Calculations on polar orthorhombic (Pca21) Hf<sub>0.5</sub>Zr<sub>0.5</sub>O<sub>2</sub> with Y on 6.25% of the cation sites and compensating vacancies on 1.56% of the O sites ((111) film, 0% biaxial strain, Hf<sub>15</sub>Zr<sub>15</sub>Y<sub>2</sub>O<sub>63</sub> SQS cell, homogeneous polarization switching via Pbcm with O crossing the cation planes) with r2SCAN meta-GGA (remark: the same calculation in r2SCAN+rVV10 missed its lab check; real films switch at far lower fields) yield an intrinsic coercive field from the path's steepest slope (forward) of 18.1 MV/cm and an intrinsic coercive field from the path's steepest slope (backward) of 17.3 MV/cm. With r²SCAN+rVV10, we obtain for polar orthorhombic (Pca21) HfO2 with Ce on 25% of the cation sites (stress-free, one quasi-random Hf24Ce8O64 cell, uniform polarization reversal with the polar and spacer layers swapping roles) (remark: this method missed its lab check; real films switch at far lower fields) an intrinsic coercive field from the path's steepest slope (forward) of 8.8 MV/cm and an intrinsic coercive field from the path's steepest slope (backward) of 5.8 MV/cm.